Computed values

ZrTiN2 in I41/amd, (001) surface, 4.4 Å film; SCAN+rVV10; calculated energy gap 0.00 eV
Ti5Nb2 in C2/c, (001) facet, 8.0 Å thick; DFT-PBEsol; calculated energy gap 0.00 eV